DFT results

[PET-MAD-S 1.6 (machine-learned potential)] Ta2Mo (Fmmm): B0 = 152 GPa
[GGA-PBEsol] ordered WGe0.5Si1.5 (Amm2, orthorhombic): B0 = 222 GPa